## AlGaN₂ (P3m1)
LDA results
remark: doubtful: it includes the strain energy of another functional's geometry
formation energy: -1.46 eV atom⁻¹

## zincite (zinc(II) oxide)
HSE06@PBE results
computed energy band gap: 2.45 eV
lab value: band gap 3.4 eV (wurtzite, 300 K)

## GeO₄Si (Imm2), under an applied pressure of 7.5 GPa
GLLB-SC results
electron band mass: 0.67 m0

## ScTaTi₆ (P6̄m2)
PET-OMAD-S (machine-learned potential) results
bulk modulus B: 110 GPa

## Si₈Ta₃Ti (C222), +2.4% axial strain in the [010] direction
MACE-MPA-0 (machine-learned potential) results
V/N: 14.6 Å^3/atom

## Al₄GaN₆Sc (P3m1)
SevenNet-0 (machine-learned potential) results
frequency of the lowest Γ-point optical mode (negative values denote imaginary frequencies): 79.27 cm⁻¹

## MgO₆Sn₂Zn (Cm)
MACE-MPA-0 (machine-learned potential) results
V/N: 12.8 Å^3/atom

## IPbSbSr (Pmm2), with the lattice vectors of SrPbAsI
PBE+D3(BJ) results
computed energy band gap: 0.36 eV

## Sr3Ti2SnO9 (P-3m1)
MACE-MPA-0 (machine-learned potential) results
formation energy: -2.98 eV atom⁻¹

## vacancy-ordered double perovskite rubidium hexabromostannate
optB86b-vdW results
computed energy band gap: 1.13 eV

## AuZr2 (I4/mmm), on the lattice of CuZr2
PBE results
frequency of the lowest Γ-point optical mode (negative values denote imaginary frequencies): 113.7 cm⁻¹

## Al₂Co₃Ir₃ (P6̄m2)
PBEsol results
formation energy: -0.22 eV atom⁻¹

## CaO₆Ru₂Sr (I4̄2m)
PBE results
near-Fermi-level density of states (DOS, window half-width ≈ 0.2 eV): 0.461 states/eV per atom
spin polarization near the Fermi level: -45.58 %

## HfTaTe₆V (P3m1)
optB88-vdW results
remark: doubtful: it includes the strain energy of another functional's geometry
formation energy: -0.41 eV atom⁻¹

## CoFe₄Pd (Pm)
LDA results
near-Fermi-level density of states (DOS, window half-width ≈ 0.2 eV): 0.919 states/eV per atom
spin polarization near the Fermi level: -32.13 %
largest on-site spin moment: 2.698 μB

## LaNO₂Zr (Pmma)
MS2 results
remark: doubtful: it includes the strain energy of another functional's geometry
formation energy: -2.81 eV atom⁻¹

## Ge₃Hf₃N₈ (R3)
PET-OMat-S (machine-learned potential) results
V/N: 13.6 Å^3/atom

## HfSnCl8 (P2)
PBE+D3(BJ) results
smallest first-neighbour distance of hafnium: 2.317 Å
maximum first-shell Hf–neighbour separation r_max: 2.651 Å

## MoSe₂Te₂W (P6̄m2)
SCAN results
remark: doubtful: it includes the strain energy of another functional's geometry
formation energy: -0.32 eV atom⁻¹

## lithium aluminum disulfide (R3m)
PBE results
remark: doubtful
direction-averaged hole mass mh (harmonic mean): 0.904 m0

## Au₂Pb (Fd3̄m), biaxially strained by +3.6% in the (110) plane, cell otherwise fixed
r2SCAN results
remark: doubtful
strain energy: 31.65 meV per atom

## Al₂GaSb₃ (P3m1)
GW (G0W0@PBE) results
computed minimum direct energy gap: 1.128 eV

## Hf₂S₆Zr, 2D sheet
SCAN results
electron affinity: 5.20 eV

## BaBrSb (Fmmm)
SevenNet-0 (machine-learned potential) results
formation energy: -1.36 eV atom⁻¹